Simulation summary

## Y₂O₂.₉₃₈Se₀.₀₆₂ (Ia3̄, no. 206), random solid solution
DFT (r2SCAN) results
mean atomic volume: 15.1 Å^3/atom

## Hf0.5Sc0.5Ge2 (Cmcm), random alloy
DFT (r2SCAN) results
mean atomic volume: 18.0 Å^3/atom